First-principles data

PdRh₂Te₄ (space group C2/m) | r²SCAN | energy of formation: -0.42 eV/atom
ScNbB₄ (space group Immm) | r²SCAN | bulk modulus: 249 GPa